Computed values

* short-circuited Pt(111)/wurtzite Al0.67Sc0.33N(0001)/Pt(111) capacitor, 8 cation planes thick, ordered alloy with zigzag chains of the rarer cation, at -2% biaxial strain, fcc Pt strained to fit the film, abrupt single-domain model: TASK on r2SCAN+rVV10 geometries (remark: the same calculation in r2SCAN+rVV10 missed its lab check; includes any change in the interface's bonding) electron barrier change ΔΦ_n upon polarization switching (away from the electrode minus toward it) -0.42 eV
* the reaction NbH2(Cp)* → NbH2* + (Cp)* on Si-terminated NbSi2(10-12): harmonic transition-state theory on r2SCAN+rVV10//rev-vdW-DF2 (remark: the same calculation in rev-vdW-DF2 missed its lab check on barriers; the surface itself rearranges; the path may rise further; only an estimate, as no saddle converged; further bonds break past the saddle) log10 of the rate constant of the forward reaction in s⁻¹ at 200 °C -23.0, log10 of the rate constant of the forward reaction in s⁻¹ at 300 °C -16.8, log10 of the rate constant of the forward reaction in s⁻¹ at 400 °C -12.5, log10 of the reverse rate constant in s⁻¹ at 300 °C, per site at unit coverages -0.4